Computed values

Within ωB97X-D3(BJ), the product complex of the gas-phase reaction Hf(N(CH3)2)3Cp + C6H5OH → Hf(OC6H5)(N(CH3)2)2Cp + HN(CH3)2 (singlet; second reactant: a molecular model of a phenolic hydroxyl; surface modeled: an oxidised carbon mask, or a resist) is found to have a hydrogen–nitrogen distance for the bond that the reaction forms of 1.02 angstrom and a Mayer bond order of the new H–N bond made by the reaction of 0.93. the transition state of the gas-phase addition Nb((CH3)3CN)(N(CH3)2)3 + NH3 → Nb((CH3)3CNH)(N(CH3)2)3(NH2) (reaction path with 2S+1 = 1) was studied in ωB97X-D3(BJ), where its breaking H–N bond length equals 1.37 angstrom, its Mayer bond order for the H-N bond being cleaved equals 0.39, its Nb-N distance (forming bond) equals 2.34 angstrom, its Mayer bond index for the forming Nb-N bond equals 0.59, its H-N distance (forming bond) equals 1.24 angstrom and its Mayer bond index for the forming H-N bond equals 0.44. the gas-phase reaction NH3 + cyclo[NHSiH2NHSiH2] → NH2SiH2NHSiH2NH2 (second reactant: a molecular model of a silazane ring of two Si; surface modeled: silicon nitride) was studied in ωB97X-D3(BJ), where its interatomic distance of the former H–N bond in the product equals 3.27 angstrom, its H-N Mayer BO (cleaved bond, product) equals 0.00, its newly formed H–N bond distance in the product equals 1.01 angstrom, its H–N Mayer bond order in the product (new bond) equals 0.95, its newly formed Si–N bond distance in the product equals 1.72 angstrom and its Si–N Mayer bond order in the product (new bond) equals 1.15. the gas-phase reaction MoOF4 + cyclo[NHSiH2NHSiH2] → Mo(cyclo[NSiH2NHSiH2])(OH)F4 (second reactant: a molecular model of a silazane ring of two Si; surface modeled: silicon nitride) was studied in ωB97X-D3(BJ) (remark: a structure keeps a stray imaginary mode), where its H–N bond length (reacting bond, second reactant) equals 1.00 angstrom and its second-reactant Mayer bond order for the H–N bond that undergoes reaction equals 0.96.